First-principles data

r²SCAN+rVV10 gives C18H12N4O4 (#2) an energy separation between the two highest valence bands of 0.05 eV.
r²SCAN+rVV10 gives K4Br3Cl (Pm-3m) an energy separation between the two highest valence bands of 0.00 eV.
r²SCAN+rVV10 predicts that C14H12O2 (#2) has an energy separation between the two highest valence bands of 0.00 eV.
r2SCAN gives RbGa(SeO3)(SeO4) (R-3m) an energy separation between the two highest valence bands of 0.01 eV.
r2SCAN gives KAtF2 (R-3m) an energy separation between the two highest valence bands of 0.00 eV.
r2SCAN gives BaAl2Ti2O8 (P-3) an energy separation between the two highest valence bands of 0.00 eV.
r²SCAN+rVV10 gives C3H7NO4 (#33) an energy separation between the two highest valence bands of 0.00 eV.
r²SCAN+rVV10 predicts that SnAlKS4 (#82) has an energy separation between the two highest valence bands of 0.00 eV.
r²SCAN+rVV10 gives C10H20N4O3 (#2) an energy separation between the two highest valence bands of 0.09 eV.
r2SCAN predicts that ScMgRbO3 (#63) has an energy separation between the two highest valence bands of 0.04 eV.
r2SCAN gives ZrLa2N2Te2 (#139) an energy separation between the two highest valence bands of 0.00 eV.
r²SCAN+rVV10 predicts that CsCl4 (#14) has an energy separation between the two highest valence bands of 0.00 eV.